Calculated properties

ωB97M-V//ωB97X-D3(BJ) gives gaseous Ta(OH) (name: hydroxotantalum) a spin multiplicity of the ground state of 3. PBEsol + Landauer transport predicts that the F-doped Σ11(332)[11̄0] symmetric tilt grain boundary in bcc Mo (interstitial dopant, areal concentration 1.07×10¹⁸ m⁻²) (remark: the same calculation in r2SCAN missed its lab check on pure metals' clean boundaries; may not be converged) has a solute contribution to the specific grain boundary resistance of 0.009 fΩ m², an area-specific resistance of 0.894 fΩ m², an average probability of electron reflection of 52.7 % and a G/A (Landauer) of 0.5895 ×10¹⁵ S/m². r²SCAN gives the Zn_In defect in ZnGaInO₄ (P2/m) (Ga/Zn row ordering, q = -1, In site with 6 In–O bonds of 2.15–2.21 Å) an atoms-in-molecules (AIM) charge of one zinc atom 0.0 Å from the defect's center of 1.36 e, an O Bader charge (mean of 2 atoms, 2.1 Å from defect centre) of -1.28 e, an O Bader charge (mean of 4 atoms, 2.2 Å from defect centre) of -1.30 e, an In Bader charge (mean of 2 atoms, 3.2 Å from defect centre) of 1.94 e, an In Bader charge (mean of 4 atoms, 3.3 Å from defect centre) of 1.93 e and an O Bader charge (mean of 2 atoms, 3.3 Å from defect centre) of -1.30 e. ωB97X-D3(BJ) predicts that gaseous InH(OEt)⁻ (singlet, anion of: ethoxohydridoindium) has a q_Hirshfeld(In) of -0.15 e, a partial charge (Hirshfeld) of the lone H on central In of -0.28 e and a sum of Hirshfeld atomic charges over the ethoxo ligand of -0.57 e. rev-vdW-DF2 predicts that tetragonal Mo₂N (remark: has imaginary modes) has a top of the phonon spectrum, neglecting LO/TO splitting of 630 1/cm, a phonon zero-point energy of 0.053 eV per atom and a vibrational entropy S_vib(298 K), per mol f.u. of 77.6 J/(mol K). RPBE//r²SCAN+rVV10 gives the reaction I* + H* → HI(g) (recombinative desorption) at the two atoms of one dimer (Si-I and Si-H) on (001)-(2×1) surface of Si, clean away from the reaction site (in-plane supercell area 2.36 nm²) (remark: not checked against measurements) a reaction energy to the separated products of 2.35 eV. PBEsol at r²SCAN's lattice predicts that the Nᵢ-Ge_Ga associate in hexagonal GaN (charge 0, Cs symmetry, local vibrational mode: the 3rd highest of 5) has a harmonic vibrational frequency of 831 1/cm. scalar-relativistic MP2 predicts that an isolated neutral He–Hf atom pair (lowest-lying state found, measured from the free-atom dissociation limit) (remark: not checked against measurements; lacks spin-orbit coupling, which matters here) has an interaction energy ΔE_int at 0.6 Å of 136.9 eV, an interaction energy ΔE_int at 0.7 Å of 81.60 eV, an interaction energy ΔE_int at 0.8 Å of 51.02 eV, an interaction energy ΔE_int at 0.9 Å of 32.80 eV, an interaction energy ΔE_int at 1 Å of 21.28 eV and an interaction energy ΔE_int at 1.1 Å of 13.78 eV. HSE gives the Pb_Si defect in α-quartz SiO₂ (P3₂21) (total spin moment of 1 μB in the -1 charge state and 0 μB in the -2 charge state) a total mass-weighted distortion ΔQ (-1/-2) of 10.99 amu^½ Å and a peak atomic displacement for the -1/-2 charge-state pair of 1.10 angstrom. HSE predicts that N on O's site in amorphous In-Zn oxide (In:Zn = 2:1) (at an O site originally bonded to Zn at 1.94 Å, Zn at 2.03 Å, In at 2.19 Å, In at 2.20 Å) (remark: a learned potential made the glass; not checked against measurements, and a related check on crystals missed; a single hole may be bound too weakly; one site in one model) has a donor ionization energy (+1/0) of 0.40 eV, a trap depth E_c − E_t (0/-1) of 0.55 eV, a trap level E_t − E_v (+1/0) of 1.50 eV and an acceptor ionization energy (0/-1) of 1.34 eV. r²SCAN gives amorphous InGaO_x with In/Ga = 3/1 (atomic ratio) (remark: a learned potential made the glass) a fraction of In with CN = 4 of 3 %, a fraction of In with CN = 5 of 36 %, a fraction of In with CN = 6 of 59 % and a fraction of In with CN = 7 of 3 %. HSE predicts that H-for-O substitution in a monoclinic HfO₂(010) stack with TiN(001) electrodes on both sides and 7.5 extra O per nm² (2.0 Å from the outermost atomic plane of the electrode at interface 1, coordinated by 1 Hf and 1 Ti, 9.4×10¹³ cm⁻²) (remark: one site in one model; the defect moves or rebonds away from this site; includes a wider rearrangement of the stack; another form of the defect shifts it differently; only its sign was checked against measurements) has a ΔSBH for electrons (positive = increase in effective work function) of -0.06 eV. rev-vdW-DF2 gives the dissociation step *CH₃C(C)O → *CH₃CO + *C on the (0001) facet of Ru (remark: not checked against measurements) a surface reaction energy ΔE, each adsorbate in its own cell of -0.09 eV. GGA-PBEsol predicts that the head-to-tail 90° domain wall on (101) in polar orthorhombic (Pca21) HfO2 (a twin that exchanges a and c, by the operation (c,-b,a)) (remark: not checked against measurements) has a domain wall energy of 604.8 mJ/m², an E_b for whole-wall migration by one step, oxygen staying within its cation tetrahedron of 82.1 mJ/m² and a polarization change across the domain wall, O staying in its cation tetrahedron of 75.5 μC/cm2. ωB97M-V//ωB97X-D3(BJ) gives the gas-phase dissociation V(OiPr)⁺ → V + OiPr⁺ (rearranged) (remark: not checked against measurements; a ground state's spin is unsure) a ΔE_diss(0 K) of 3.06 eV. harmonic transition-state theory on r²SCAN+rVV10//rev-vdW-DF2 gives the loss of one Cl atom from adsorbed SiCl₂N(CH₃)₂ to the Ni/Si-terminated NiSi(111) surface, leaving SiClN(CH₃)₂* and Cl* (remark: the same calculation in rev-vdW-DF2 missed its lab check on barriers) a log10 of the forward rate constant in s⁻¹ at 200 °C of 3.3, a log10 of the forward rate constant in s⁻¹ at 300 °C of 4.9 and a log10 of the forward rate constant in s⁻¹ at 400 °C of 6.0.